Formula  Space group  Theory  Result
SrMnNiGe2  C2, no. 5  PET-OMat-S (machine-learned potential)  transverse elastic wave velocity in the polycrystal 2.352 km s⁻¹; Debye temperature Θ_D from the average sound velocity 292.3 K
AgCuIn  I4/mmm  PBEsol+D3(BJ)  electronic DOS in a window of about ±0.2 eV centered on the Fermi energy 0.384 states/eV per atom